Q: What does r2SCAN+rVV10 give for Mn2NbS6 in C2/m, No. 12?
A: The bulk modulus is 40 GPa.

Task: estimate the r²SCAN result for the (0001) surface of Ca2Mg2Zn15 in R-3m.
Answer: adsorption energy of whole H2 in r2SCAN -0.08 eV

Q: What does r²SCAN give for CdInGaTe4 in I-4, No. 82?
A: The volume is 34.3 Å³ per atom.

Q: What does r²SCAN give for Ta5Rh in Cmmm, No. 65?
A: The net moment is 0.00 μB per atom.

Q: What does r²SCAN give for ScMgAl in P63/mmc, No. 194?
A: The density is 2.66 g/cm³, the cohesive energy is 3.40 eV/atom and the states at Fermi level is 0.28 per eV per atom.

Q: What does r²SCAN give for Tb6PdSe5 in C2/m?
A: The shear modulus is 44 GPa and the Young's modulus is 111 GPa.

Q: What does r²SCAN give for Sr2TiPt7As3 in I-4m2, No. 119?
A: The shear modulus is 45 GPa and the Young's modulus is 121 GPa.

Q: What does r²SCAN give for the (111) HgPb3 surface in P4/mmm, No. 123?
A: The surface energy is 0.33 J/m².